Calculated properties

Task: estimate the GGA-PBEsol result for V2Au2Al3Ga in Fmmm (same cell size and shape as Ti2Au2Al3Ga).
Answer: density of states within about 0.2 eV of the Fermi level 0.598 states/eV per atom

Q: What does r2SCAN+rVV10 give for Mo2GaC MAX phase (+1.5% axial strain along [11-20] at fixed cross-section)?
A: The density of states within about 0.2 eV of the Fermi level is 0.547 states/eV per atom.